| formula | system | method | remark | transition level above valence band of GaN (0/-1) [eV] |
|---|---|---|---|---|
| H interstitial near the Si<sub>3</sub>N<sub>4</sub>/GaN(1-100) interface | 0.8 Å into the amorphous Si3N4 from interface 2, bonded to 1 N at charge +1, bonded to 1 Ga + 1 Si at charge -1 | HISS | one site in one model; a metastable level in HSE06; the same calculation in HSE06 missed its lab check | 2.27 |